First-principles data

## Cu [Fm-3m], adsorbed atomic F on the (100) surface, unreconstructed, with the step along [011], on the vicinal (9 -1 1) surface with terraces 11.4 Å wide, one F per 7.6 Å of step, with F in the terrace's middle, bonded to 1 Cu of the terrace
PBEsol results
vertical distance above the unrelaxed terrace plane: 1.86 Å
minimum F-Cu distance: 1.82 Å

## Ru [P63/mmc], adsorbed atomic H on the (0001) surface, unreconstructed, with the B step (close-packed, with a triangular microfacet), on the vicinal (01-19) surface with terraces 10.5 Å wide on average, between A and B steps in turn, one H per 8.1 Å of step, with H in the terrace's middle, in an fcc hollow, bonded to 3 Ru of the terrace
PBEsol results
vertical distance above the unrelaxed terrace plane: 1.03 Å
minimum H-Ru distance: 1.89 Å